Calculated properties

Formula; Space group; Method; Result
VO2F; Cc; r2SCAN meta-GGA; atomic volume 12 Å3/atom
triclinic Ba8Bi6O21; P-1; r2SCAN meta-GGA; "lowest plasma energy ħω_p over all polarisations 0.93 eV; intermediate principal plasma energy normalized to the largest 0.86; solar-weighted absorptance of a planar surface 81 %; T_vis (daylight, 10 nm thick film) 73 %; negative of the ratio of the real to the imaginary part of the permittivity at 633 nm 0.00; reflectivity at 633 nm 19 %"